DFT results

At the PET-OMat-S (machine-learned potential) level, PdNiGeSi (Pm) shows a bulk modulus of 135 GPa.
At the PBEsol level, Hg2Zn2Se2TeS (P3m1) (periodic 1/1 multilayer) shows a bulk modulus of 54 GPa.
According to PET-MAD-S 1.6 (machine-learned potential), Ag4TiSe4 (I-42m) has a bulk modulus of 44 GPa.
According to MACE-MPA-0 (machine-learned potential), Cd2Pb2SSeTe2 (P1) (periodic 2/2 multilayer) has a bulk modulus of 26 GPa.
At the PET-OMat-S (machine-learned potential) level, Pt3PdGe4 (Pm) shows a bulk modulus of 137 GPa.
According to PET-OMat-S (machine-learned potential), PtNiSiGe (P2_1) (periodic 2/2 multilayer) has a bulk modulus of 144 GPa.
At the EAM (force field) level, PtAg2Au2 (P2/m) (periodic 1/1 multilayer) shows a bulk modulus of 151 GPa.
At the PBE level, CuIr (P4/nmm) (periodic 2/2 multilayer) shows a bulk modulus of 212 GPa.
According to CHGNet 0.3.0 (machine-learned potential), VTaO4 (I-4m2) has a bulk modulus of 140 GPa.
According to MACE-MPA-0 (machine-learned potential), PtNiZn2 (Pmmm) has a bulk modulus of 151 GPa.
At the MACE-MPA-0 (machine-learned potential) level, RuPtNi2Si2Ge2 (P1) (periodic 2/2 multilayer) shows a bulk modulus of 153 GPa.
According to r²SCAN, thorium nitride bromide (ThNBr) (P4/nmm) has a bulk modulus of 36 GPa.
At the MACE-MPA-0 (machine-learned potential) level, La4BiSbO4 (P4/nmm) (periodic 2/2 multilayer) shows a bulk modulus of 70 GPa.
At the PET-MAD-S 1.6 (machine-learned potential) level, ZnHg2STe2 (P3m1) shows a bulk modulus of 45 GPa.
At the GFN1-xTB (tight binding) level, Ga2AsP (P-4m2) (periodic 3/3 multilayer) shows a bulk modulus of 63 GPa.
At the PET-OMat-S (machine-learned potential) level, CrFeC2 (P-6m2) shows a bulk modulus of 247 GPa.
According to EAM (force field), FeCoPtNi (Pmmm) has a bulk modulus of 185 GPa.
At the PET-OMat-S (machine-learned potential) level, Mn6AgZnC2 (P4/mmm) shows a bulk modulus of 107 GPa.
According to PET-OMat-S (machine-learned potential), MgZnSe2 (Pmc2_1) (periodic 1/1 multilayer) has a bulk modulus of 49 GPa.
At the PET-OMAD-S (machine-learned potential) level, CuAu-ordered Ga2SbAs (P-4m2) (periodic 1/1 multilayer) shows a bulk modulus of 54 GPa.
According to PET-OMat-S (machine-learned potential), MnCoAs (F-43m) has a bulk modulus of 137 GPa.
At the PET-OMAD-S (machine-learned potential) level, TiMo2RuCN (Imm2) (periodic 1/1 multilayer) shows a bulk modulus of 232 GPa.
At the MACE-MPA-0 (machine-learned potential) level, Ba2TaSnO6 (P4/mmm) (periodic 1/1 multilayer) shows a bulk modulus of 99 GPa.
According to PET-MAD-S 1.6 (machine-learned potential), AlGaNP (Pm) (periodic 1/1 multilayer) has a bulk modulus of 115 GPa.
At the PET-OMat-S (machine-learned potential) level, Hg2MgZnS4 (P3m1) (periodic 1/1 multilayer) shows a bulk modulus of 53 GPa.
At the EAM (force field) level, CoCu (P4/nmm) (periodic 2/2 multilayer) shows a bulk modulus of 136 GPa.
According to PBE, InAlGaN3 (Pmm2) (periodic 1/1 multilayer) has a bulk modulus of 159 GPa.
At the GFN1-xTB (tight binding) level, Sn2Si3Ge3 (Pm) (1 + 1 superlattice) shows a bulk modulus of 74 GPa.
At the PET-OMat-S (machine-learned potential) level, Pb2HfTiN4 (Cm) (periodic 1/1 multilayer) shows a bulk modulus of 76 GPa.
According to MACE-MPA-0 (machine-learned potential), AgCuAl (I4mm) has a bulk modulus of 98 GPa.
According to PET-OMAD-S (machine-learned potential), PtPdGe2 (Pmc2_1) has a bulk modulus of 146 GPa.
At the PET-OMat-S (machine-learned potential) level, BaSrMoWO6 (P4/mmm) (periodic 2/2 multilayer) shows a bulk modulus of 146 GPa.